Calculated properties

NpNbO4 [C2/c]; DFT-r2SCAN; bulk modulus B 127 GPa
Hf2ZnAl5 [Pbam]; DFT-r2SCAN; bulk modulus B 115 GPa